Computed values

With HSE06, we obtain for AlB2-type manganese diboride (under +1.12% shear between [0001] and [112̄0]) (remark: doubtful: the result may have an error that comes from the set-up or the analysis) a largest spin moment on one atom of 3.611 μB. In experiments on unstrained MnB2 (P6/mmm), the ordered moment is 2.6 μB (for Mn, 77 K).

With r2SCAN, we obtain for YTiInAl in #99 (remark: not the ground state; doubtful) a largest spin moment on one atom of 1.137 μB.

With LAK, we obtain for PbRuTeO₆ in #149 a largest spin moment on one atom of 1.555 μB.

Calculations on NiAgC₄N₄ in #63 with mTASK yield a largest spin moment on one atom of 0.564 μB.